CaCrO4 (100) [I41/amd] on a Rb2SnCl6 (111) [Fm-3m] substrate | r²SCAN+rVV10 | work of separation (WoS) 0.41 J/m² | minimum interfacial distance 2.79 Å | interface dipole Δ 0.86 eV
RhSi/Si (001) contact, with B segregation | r²SCAN with HSE06 band edges (remark: this method failed its lab check) | electron Schottky barrier 0.79 eV | hole Schottky barrier 0.33 eV
monolayer SnS2 on Sn(101) | r²SCAN+rVV10 | rigid work of separation 0.477 J/m² | sheet-to-surface distance 2.615 Å | work function Φ of the contact 4.344 eV | vacuum level with the sheet relative to that without it 0.791 eV
In6WO12 (11-20) [R-3]/Pr2O2S (01-11) [P-3m1] heterojunction | r²SCAN+rVV10 with HSE06 band edges (remark: 4f levels left out) | valence band offset of In6WO12 with respect to Pr2O2S -1.54 eV | conduction band offset of In6WO12 with respect to Pr2O2S -1.70 eV
LaYO3 (100) [Pnma] on a BeTe (100) [F-43m] substrate | r²SCAN+rVV10 | work of separation (WoS) 1.55 J/m² | minimum interfacial distance 1.50 Å | interface dipole Δ -2.62 eV
amorphous La0.7Sr0.3O1.35 on GaN | dielectric-dependent PBE0 (remark: a learned potential made the glass) | calculated E_g (insulator) 4.760 eV
PtSe2 (0001) [P-3m1] on a CdP2 (100) [Pna21] substrate | r²SCAN+rVV10 | minimum interfacial distance 2.86 Å | interface dipole Δ 0.32 eV
ZnP2 (001) [P43212] on a Fe2O3 (10-11) [R-3c] substrate | r²SCAN+rVV10 | work of separation (WoS) 0.94 J/m² | minimum interfacial distance 2.00 Å | interface dipole Δ -0.46 eV
Pt7Cu/Si (110) contact | r²SCAN with HSE06 band edges (remark: this method failed its lab check) | electron Schottky barrier 0.63 eV | hole Schottky barrier 0.49 eV
LaScO3/PbSnO3 on PrScO3(001) | a dielectric-dependent hybrid with spin–orbit coupling | valence band offset of LaScO3 with respect to PbSnO3 -0.675 eV | calculated energy gap of LaScO3 6.182 eV | calculated energy gap of PbSnO3 3.028 eV
PtSe2 (0001) [P-3m1] on a GaAs (110) [F-43m] substrate | r²SCAN+rVV10 | minimum interfacial distance 3.22 Å | interface dipole Δ 0.26 eV
2D heterostructure GaS/antimonene | r²SCAN+rVV10 | interfacial binding energy (E_b) 11.08 meV/Å² | separation between the two sheets 3.684 Å | interface dipole Δ -0.072 eV
ZrS2 (0001) [P-3m1] on a Rb2CaH4 (001) [I4/mmm] substrate | r²SCAN+rVV10 | work of separation (WoS) 0.27 J/m² | minimum interfacial distance 3.47 Å | interface dipole Δ 1.28 eV
I-42d CuGaSe2(110) on I-42d ZnGeAs2(110) | r²SCAN+rVV10 with HSE06 band edges (remark: not checked against measurements) | valence band offset of CuGaSe2 with respect to ZnGeAs2 -0.44 eV | conduction band offset of CuGaSe2 with respect to ZnGeAs2 -0.09 eV
Al0.875Ga0.125Sb/Al0.625Ga0.375Sb heterojunction, pseudomorphic on Al0.625Ga0.375Sb(001) | HSE06 with spin–orbit coupling | conduction band offset of Al0.625Ga0.375Sb with respect to Al0.875Ga0.125Sb -0.027 eV | valence band offset of Al0.875Ga0.125Sb with respect to Al0.625Ga0.375Sb -0.111 eV | calculated energy gap of Al0.875Ga0.125Sb 1.448 eV | calculated energy gap of Al0.625Ga0.375Sb 1.310 eV
NdScO3 (001) [Pnma]/YScO3 (001) [Pnma] heterojunction | r²SCAN+rVV10 with HSE06 band edges (remark: 4f levels left out) | valence band offset of NdScO3 with respect to YScO3 -0.17 eV | conduction band offset of NdScO3 with respect to YScO3 -0.35 eV